Calculated properties

V3Pt on Ge(111) by r2SCAN with HSE06 band edges (remark: this method failed its lab check) -> barrier height Φ_Bn 0.41 eV, barrier height Φ_Bp 0.24 eV
InP(110)/cubic CuI(110) stack by r2SCAN+rVV10 (remark: not checked against measurements) -> valence band offset E_v(film) − E_v(substrate) -0.74 eV, conduction band offset E_c(film) − E_c(substrate) -1.22 eV
AlInAs2(001) [zincblende (100)]/InAs(100) stack, fit 4 by DFT-HSE06 (remark: not checked against measurements) -> valence band offset E_v(film) − E_v(substrate) -0.22 eV, conduction band offset E_c(film) − E_c(substrate) 0.91 eV
InGaAs2(001)–MgAg interface by DFT-r2SCAN -> interface energy 0.35 J m⁻²
interface between crystalline Nb3Ru and a-HfO2, with 4.5 interfacial O atoms per nm² by DFT-r2SCAN (remark: a learned potential made the glass) -> electrode work function (WF) after interface cleavage 4.970 eV, rigid work of separation 3.239 J m⁻²
Mo2C(010)/SnO2(100) by r2SCAN+rVV10 -> shortest interatomic distance across the interface 1.91 angstrom, dipole potential step across the interface -1.64 eV
In2AsP(110)–Zr interface by DFT-r2SCAN -> interface energy -2.33 J m⁻²
GaP–In0.0625Al0.625Ga0.3125P heterointerface, pseudomorphic on GaP(110) by HSE06 with spin–orbit coupling -> conduction band offset E_c(second layer) − E_c(first layer) -0.410 eV, valence band offset E_v(first layer) − E_v(second layer) 0.302 eV, calculated energy gap of the first layer 2.218 eV, calculated energy gap of the second layer 2.109 eV